Crystal; Space group; lab value; Method; Remark; E_f [eV per atom]
Ta2WGe6; C222; -; SevenNet-l3i5 (machine-learned potential); -; -0.1
high-temperature tetragonal niobium oxide phosphate; -; -; r²SCAN+rVV10; -; -2.7
CaIn2O4; Fd-3m; -; r²SCAN+rVV10; -; -2.3
AuNbTaHf; I4/mmm; -; HSE06 hybrid DFT; -; -0.2
ordered Na₀.₅Li₀.₅SnCl₃; R3; -; DFT (PBEsol); -; -1.4
IrNaTe₂; P3̄m1; -; MS2; -; -0.5
silicon dioxide; I4̄; SiO2 (α): formation enthalpy -910.7 kJ/mol (single crystal, 298.15 K, calorimetry); HSE06 hybrid DFT; -; -2.9
argyrodite Li₆PO₅Cl; -; -; DFT (PBEsol); -; -2.3
Zr₄CN₂O; P2/m; -; TM; doubtful: it includes the strain energy of another functional's geometry; -1.9
PbZnLi₂O₄; I4̄2m; -; r2SCAN meta-GGA; -; -1.6
Ga2SbSe4; I4/m; -; SCAN; doubtful: it includes the strain energy of another functional's geometry; -0.4
Ba2BiSbO6; R-3; -; SCAN+rVV10; -; -2.3
ordered Zr₀.₅Ti₀.₅VS₄; C2/m; -; HSE06+D3(BJ); -; -1.4
SrKP; R3̄m; -; SOGGA; -; -0.6
ordered Sr₀.₇₅Ca₀.₂₅NiC; I4̄2m; -; HSE06 hybrid DFT; -; 0.2
CdAgI₃; C2/m; -; r²SCAN+D3(BJ); -; -0.7
InTlBa₂Br₅Cl; P1; -; r2SCAN meta-GGA; -; -1.9
ordered BeZn₂STe₁.₅Se₀.₅; C2; -; DFT (PBEsol); -; -0.5
Y₃MgO; Pmmm; -; SevenNet-l3i5 (machine-learned potential); -; -1.2
SrTeF₆; C2/m; -; rev-vdW-DF2; -; -2.7
stannite-type ZnAg₂GeS₄; -; ZnAg2GeS4 (phase not stated): formation enthalpy -448.9 kJ/mol (298.15 K, from equilibrium with GeS, Ge and ZnS, extrapolated from about 500 K, EMF of galvanic cells); rSCAN; doubtful: it includes the strain energy of another functional's geometry; -0.5
GaYBAs₃; C222₁; -; DFT (PBEsol); -; -0.1
CdGaAlSSe3; P1; -; TM; doubtful: the cell isn't fully relaxed; -0.7
ordered SiS₀.₅Te₀.₅Se; Cm; -; HSE06+D3(BJ); -; -0.4